Task: estimate the r2SCAN result for tetragonal In8RhCe2 (P4/mmm, #123).
Answer: thermal pressure slope ∂Pth/∂T along a at 300 K 2.8 MPa/K, ∂Pb/∂T at constant strain at 300 K 2.8 MPa/K and thermal pressure slope ∂Pth/∂T along c at 300 K 2.8 MPa/K